DFT results

Formula, Space group, Case, Method, Remark, Fermi-contact hyperfine coupling a for silicon-29 [MHz], ²⁹Si dipolar hyperfine coupling T (A∥ = a_iso + 2T) [MHz]
elemental silicon-I, -, "fluorine–tin complex (F_{i}–Sn_{Si}), charge 0, spin 1/2, about Cs symmetry, nucleus: Si with 3 Si at 2.33 Å and 1 Sn at 2.51 Å, 2.51 Å from the atom with the most spin", DD-PBE0 on HSE06 geometries, this charge is never the stable one; probably depends on the cell's size; the isotropic part lacks core polarization, -36.7, -3.27
beta-trisilicon tetranitride, -, "vacancy–titanium complex (V_{N}–Ti_{Si}), charge -3, spin 1, on the N site with 3 Si at a mean 1.74 Å, about Cs symmetry, nucleus: Si with 4 N at 1.65 to 1.76 Å, 3.31 Å from the atom with the most spin, mean of 2 alike", DFT-HSE06, the ground state is unsure; the isotropic part lacks core polarization, -22.8, -1.03
4H-carborundum, P63mc, "chromium-for-silicon substitution, 4H polytype, charge -2, spin 2, on the quasi-cubic site of Si, about C3v symmetry, nucleus: Si with 4 C at 1.83 to 1.91 Å, 3.07 Å from the atom with the most spin, mean of 3 alike", DD-PBE0 on HSE06 geometries, the isotropic part lacks core polarization, -6.13, -0.67
alpha-quartz silicon dioxide, P3221, "fluorine–fluorine complex (F_{O}–F_{O}), charge +1, spin 1/2, about C1 symmetry, nucleus: Si with 2 O at 1.58 Å and 2 F at 1.59 to 1.86 Å, 2.84 Å from the atom with the most spin", r2SCAN on HSE06 geometries, this charge is never the stable one; the isotropic part lacks core polarization, -148, -14.2
sinoite (disilicon dinitride oxide), -, "vacancy–fluorine complex (V_{N}–F_{O}), charge -1, spin 1/2, about C1 symmetry, nucleus: Si with 3 N at 1.75 to 1.77 Å and 1 Si at 2.51 Å, 2.51 Å from the atom with the most spin", PBEsol on HSE06 geometries, the isotropic part lacks core polarization, -493, -19.5
zinc-blende SiGe, F-43m, "C on Si's site next to interstitial H, an ordered alloy, charge 0, spin 1/2, about C3v symmetry, nucleus: Si with 4 Ge at 2.35 to 2.40 Å, 2.35 Å from the atom with the most spin, mean of 3 alike", DFT-HSE06, the isotropic part lacks core polarization, 14.6, 0.75
zircon-type hafnium orthosilicate, -, "vacancy–vacancy complex (V_{Si}–V_{O}), charge -1, spin 1/2, about C1 symmetry, nucleus: Si with 4 O at 1.62 to 1.63 Å, 3.74 Å from the atom with the most spin", DD-PBE0 on HSE06 geometries, this charge is never the stable one; the isotropic part lacks core polarization, -25.3, -2.77